First-principles data

the aqueous cleavage of the Si-O bond of Si(CH2Cl)(OH)2-OSiH3 (a cluster model of a low-k film or a silane's monolayer) by acid hydrolysis with H3O⁺ (extra explicit waters: 3, etchant: 1 M, mechanism: associative) was studied in r²SCAN-D4/SMD//B3LYP-D4 (remark: this method missed its lab check; probably too high, as the hydronium must stay beside the bond), where its Gibbs energy barrier at 25 °C (largest rise from the reactants or any minimum reached first) equals 88.7 kJ/mol and its log10 of the Eyring rate per bond in s⁻¹ (25 °C, 1 mol/L of etchant) equals -2.8.
Within ωB97M-V/C-PCM//B3LYP-D4, the aqueous cleavage of the Si-N bond of Si(OH)3-NHSi(OH)3 (a cluster model of silicon nitride) by acid hydrolysis with H3O⁺ (3 further explicit waters, etchant at 1 mol/L, associative path) (remark: this method missed its lab check; ωB97M-V's Si-N barriers are far below those from measured etch rates) is found to have a Gibbs energy barrier at 25 °C (largest rise from the reactants or any minimum reached first) of 31.3 kJ/mol and a log10 of the Eyring rate per bond in s⁻¹ (25 °C, 1 mol/L of etchant) of 7.3.
H<sub>2</sub>SO<sub>4</sub>-mediated Si–O bond hydrolysis in Si(OH)<sub>3</sub>–OSi(OH)<sub>3</sub> (SiO<sub>2</sub> cluster model) in water (3 additional explicit water molecules, 1 M preassociated etchant, alternative associative pathway, not the lowest path found) was studied in ωB97M-V/C-PCM//B3LYP-D4 (remark: this method missed its lab check), where its Gibbs energy barrier at 25 °C (largest rise from the reactants or any minimum reached first) equals 72.5 kJ/mol.
Within ωB97M-V/SMD//B3LYP-D4, aqueous-phase Si–N bond rupture by the F⁻ ion at a corner Si(OH)-NH linkage (silicon nitride modelled as a Si<sub>4</sub>(NH)<sub>6</sub> cage with H on its other corners) (extra explicit waters: 3, etchant: 1 M, mechanism: associative) (remark: this method missed its lab check; ωB97M-V's Si-N barriers are far below those from measured etch rates) is found to have a Gibbs energy barrier at 25 °C (largest rise from the reactants or any minimum reached first) of 51.8 kJ/mol, a log10 of the Eyring rate per bond in s⁻¹ (25 °C, 1 mol/L of etchant) of 3.7 and a log10 of the second-order Eyring rate constant per bond in L mol⁻¹ s⁻¹ (25 °C, dilute limit) of 3.7.
Within ωB97M-V/SMD//B3LYP-D4, aqueous-phase rupture of the Si–O linkage in Si(OSiH<sub>3</sub>)(OH)<sub>2</sub>-OSiH<sub>3</sub>, a cluster mimicking SiO<sub>2</sub>, by a pair of HF molecules (3 additional explicit water molecules, 1 M preassociated etchant, alternative associative pathway, not the lowest path found) (remark: this method missed its lab check) is found to have a Gibbs energy barrier at 25 °C (largest rise from the reactants or any minimum reached first) of 63.9 kJ/mol.
Within PBE0-D3(BJ)/SMD//B3LYP-D4, the aqueous oxidation of the Si-H bond of SiH(SiH3)2-H (a cluster model of silicon) by H2O2 with F⁻ (3 further explicit waters, etchant at 1 mol/L, its parts already together, an alternative to the lowest path found, multistep oxidation) (remark: this method missed its lab check) is found to have a Gibbs energy barrier at 25 °C (largest rise from the reactants or any minimum reached first) of 113.6 kJ/mol.
the aqueous cleavage of the Ge-O bond of GeH(GeH3)2-OH (a cluster model of germanium) by F⁻ (3 further explicit waters, etchant at 1 mol/L, associative path) was studied in LC-ωPBE-D3(BJ)/SMD//B3LYP-D4 (remark: this method missed its lab check; rough, as its top isn't a saddle), where its Gibbs energy barrier at 25 °C (largest rise from the reactants or any minimum reached first) equals 89.5 kJ/mol and its log10 of the Eyring rate per bond in s⁻¹ (25 °C, 1 mol/L of etchant) equals -2.9.
Within DLPNO-CCSD(T)/CBS//B3LYP-D4 plus ωB97M-V/SMD solvation, the Si–N scission of a water-solvated silicon nitride cluster (Si(NH<sub>2</sub>)<sub>2</sub>(OH)-NH<sub>2</sub>) by HF in combination with the H<sub>3</sub>O⁺ cation (3 additional explicit water molecules, 1 M preassociated etchant, associative pathway) (remark: this method missed its lab check; another path, with a much lower barrier, may be taken instead; ωB97M-V's Si-N barriers are far below those from measured etch rates) is found to have a Gibbs energy barrier at 25 °C (largest rise from the reactants or any minimum reached first) of 50.4 kJ/mol and a log10 of the Eyring rate per bond in s⁻¹ (25 °C, 1 mol/L of preassociated etchant) of 4.0.
the aqueous Ga(OH)<sub>2</sub>(H<sub>2</sub>O)-OGa(OH)<sub>2</sub>(H<sub>2</sub>O) + HF reaction (Ga–O cleavage, Ga<sub>2</sub>O<sub>3</sub> cluster model) (3 added explicit waters, c(etchant) = 1 mol/L, via initial addition of the new group to the metal) was studied in LC-ωPBE-D3(BJ)/SMD//B3LYP-D4 (remark: this method missed its lab check; the metal has fewer neighbors than in many solids, so may react far more easily than its film; the metal may hold too few waters; ωB97M-V's barriers on metals are below measured ones; forms with a further bridge, which can be much lower, were left out), where its Gibbs energy barrier at 25 °C (largest rise from the reactants or any minimum reached first) equals 35.2 kJ/mol and its log10 of the Eyring rate per bond in s⁻¹ (25 °C, 1 mol/L of etchant) equals 6.6.
the aqueous cleavage of the Si-O bond of Si(OH)2F-OSiH3 (a cluster model of SiO2) by two HF (3 further explicit waters, etchant at 1 mol/L, its parts already together, an alternative to the lowest path found, associative path) was studied in DLPNO-CCSD(T)/CBS//B3LYP-D4 plus ωB97M-V/SMD solvation (remark: this method missed its lab check), where its Gibbs energy barrier at 25 °C (largest rise from the reactants or any minimum reached first) equals 59.3 kJ/mol.
the reaction of PO(OH)<sub>2</sub>-OPO(OH)<sub>2</sub> (phosphosilicate glass model cluster) with HF<sub>2</sub>⁻ in water to break the P–O bond (explicit solvation by 3 further H2O, 1 mol dm⁻³ etchant, associative mechanism as an alternative to the lowest route found) was studied in PBE0-D3(BJ)/SMD//B3LYP-D4 (remark: this method missed its lab check), where its Gibbs energy barrier at 25 °C (largest rise from the reactants or any minimum reached first) equals 104.7 kJ/mol.
the aqueous cleavage of the Si-O bond of Si(OH)-O at a corner of the cage Si4O6, whose other corners bear H (a cluster model of SiO2) by OH⁻ (explicit solvation by 3 further H2O, 1 mol dm⁻³ etchant, associative mechanism as an alternative to the lowest route found) was studied in r²SCAN-D4/SMD//B3LYP-D4 (remark: this method missed its lab check), where its Gibbs energy barrier at 25 °C (largest rise from the reactants or any minimum reached first) equals 60.1 kJ/mol.